{"compound": "trigonal Sn4CuAuNi2", "space_group": "P-3m1, #164", "method": "r2SCAN+rVV10", "mean atomic volume [Å³/atom]": 18.4}
{"compound": "FePt4Pd", "space_group": "P4/mmm", "system": "spins parallel", "method": "DFT (PBEsol)", "electron spin polarization in an energy window around EF [%]": -0.56, "largest single-site spin moment (m_max) [Bohr magnetons]": 2.902}
{"compound": "4Hb-tantalum(IV) selenide", "space_group": "P63/mmc, #194", "method": "DFT-LDA", "mean density of states in a window of roughly ±0.4 eV centred on EF [states/eV per atom]": 0.564}
{"compound": "tetragonal BiZnSrF", "space_group": "P4/nmm, #129", "method": "SevenNet-l3i5 (machine-learned potential)", "mean atomic volume [Å³/atom]": 24.4}